DFT results

Task: estimate the PET-MAD-S 1.6 (machine-learned potential) result for monoclinic In₃AlGaAs₅ (Cm, #8) (+1% uniaxial strain along [010], other dimensions held).
Answer: energy relative to the unstrained structure 0.858 meV per atom and uniaxial stress (+ tensile, − compressive) 1.032 GPa

Task: estimate the PBE+D3(BJ) result for monoclinic TaMo₃S₇Te (Cm, #8) (-1.5% biaxial strain in the (100) plane) (remark: doubtful).
Answer: N(E) within ~0.4 eV of EF 0.278 states/eV per atom

Task: estimate the DFT-PBEsol result for hexagonal CdTe.
Answer: single-crystal elastic constant C13 28.21 GPa, single-crystal elastic constant C33 71.29 GPa, single-crystal elastic constant C44 11.82 GPa, Poisson's ratio (Hill) 0.351, vL (polycrystal) 3.216 km s⁻¹ and S-wave velocity of the polycrystalline material 1.540 km s⁻¹
When CdTe (zincblende, F-43m) is measured, the Poisson's ratio is 0.41, the longitudinal speed of sound is 3.35 km/s and the transverse speed of sound is 1.7 km/s (300 K).

Q: What does mBJ give for TiCoBi (F-43m) (on the lattice of ZrCoBi) (remark: doubtful)?
A: The electron effective mass is 1.36 m_0.

Q: What does PBE+U give for Cs2MnW3O12 (R-3m)?
A: The largest single-site spin moment (m_max) is 3.010 Bohr magnetons.

Q: What does PBE+D3(BJ) give for HfS3 (P21/m) (-3% uniaxial strain along [001], other dimensions held)?
A: The energy relative to the unstrained structure is 3.996 meV per atom and the uniaxial stress (+ tensile, − compressive) is -2.163 GPa.

Q: What does PET-OMat-S (machine-learned potential) give for insoluble anhydrite (CaSO₄) (-2.4% biaxial strain in the (001) plane, other dimensions held)?
A: The energy relative to the unstrained structure is 7.924 meV per atom and the mean in-plane stress (negative in compression) is -4.337 GPa.

Q: What does DFT-PBE give for BaSrTi2O6 (Fm-3m) (+0.75% biaxial strain in the (001) plane)?
A: The energy relative to the unstrained structure is 1.282 meV per atom and the mean in-plane stress (negative in compression) is 2.375 GPa.